First-principles data

crystal, symmetry, system, theory, result
HfPdCu, P4/nmm, -, DFT (PBEsol), electronic DOS in a window of about ±0.4 eV centered on the Fermi energy 0.343 states/eV per atom
D0c Pt3Al, -, "lithium atom occupying an aluminum lattice site, x_Li = 25%", DFT (r2SCAN), electronic DOS in a window of about ±0.4 eV centered on the Fermi energy 0.639 states/eV per atom
RuPt intermetallic, "P4/mmm, no. 123", "neutral oxygen interstitial, periodic cell with 32 atoms", DFT (r2SCAN), electronic DOS in a window of about ±0.4 eV centered on the Fermi energy 1.298 states/eV per atom
Zr5TaSb2, C2/c, "As substituting for Sb, 1 in 8", DFT (PBEsol), electronic DOS in a window of about ±0.4 eV centered on the Fermi energy 0.826 states/eV per atom
La10In3Sb3 (lanthanum indium antimonide), "P-62m, no. 189", "neutral indium self-interstitial, periodic cell with 32 atoms", DFT (LDA), electronic DOS in a window of about ±0.4 eV centered on the Fermi energy 1.017 states/eV per atom
rock salt HfC, -, "lithium atom occupying a hafnium lattice site, 1 out of 16", DFT (PBEsol), electronic DOS in a window of about ±0.4 eV centered on the Fermi energy 0.253 states/eV per atom
Ba15LaBi4Se8 (barium lanthanum bismuth selenide), "Pm, no. 6", -, DFT (PBEsol), electronic DOS in a window of about ±0.4 eV centered on the Fermi energy 0.711 states/eV per atom
VRuCoSi3 (vanadium ruthenium cobalt silicide), "R3m, no. 160", "neutral vacancy on the cobalt sublattice, periodic cell with 24 atoms", MS1, electronic DOS in a window of about ±0.4 eV centered on the Fermi energy 0.508 states/eV per atom
1T-VS2, -, "cadmium atom occupying a vanadium lattice site, 1 out of 9", r2SCAN+D3(BJ), electronic DOS in a window of about ±0.4 eV centered on the Fermi energy 0.538 states/eV per atom; spin polarisation near the Fermi level 73.44 %; net spin magnetic moment per cell 6.056 μB; largest atomic spin magnetic moment 1.149 μB
Mg2LaZn4, I4/mmm, -, rMS-RPBEl, electronic DOS in a window of about ±0.4 eV centered on the Fermi energy 0.463 states/eV per atom
L12 Ni3Fe, -, "aluminum atom occupying an iron lattice site, 1 out of 8", DFT (PBEsol), electronic DOS in a window of about ±0.4 eV centered on the Fermi energy 0.840 states/eV per atom; spin polarisation near the Fermi level -53.06 %; net spin magnetic moment per cell 33.02 μB; largest atomic spin magnetic moment 2.856 μB
Ti3Ag3S8 (titanium silver sulfide), "R-3m, no. 166", "neutral vacancy on the silver sublattice (6-fold site), periodic cell with 28 atoms", DFT (PBEsol), electronic DOS in a window of about ±0.4 eV centered on the Fermi energy 0.296 states/eV per atom
TaCu3Zn2, P4/mmm, -, mBEEF, electronic DOS in a window of about ±0.4 eV centered on the Fermi energy 0.400 states/eV per atom
Cu3AsS4, I-42m, "Pt substituting for As, 1 in 4", DFT (r2SCAN), electronic DOS in a window of about ±0.4 eV centered on the Fermi energy 0.286 states/eV per atom
SnPt3S3Se5, "Pm, no. 6", "neutral vacancy on the platinum sublattice (next to 1 S and 5 Se), periodic cell with 24 atoms", rVV10, electronic DOS in a window of about ±0.4 eV centered on the Fermi energy 0.352 states/eV per atom
TiTaPt2Al4, Pmm2, "neutral Pt vacancy (next to 6 Al, 2 Pt, 2 Ta and 2 Ti), 32-atom cell", hybrid DFT (HSE06), electronic DOS in a window of about ±0.4 eV centered on the Fermi energy 0.470 states/eV per atom